Simulation summary

r2SCAN+rVV10 gives orthorhombic Pca2₁ ZrO<sub>2</sub> ((011) film at -2% biaxial strain) a mean Bader charge of Zr of 2.69 e and a mean Bader charge of O of -1.34 e.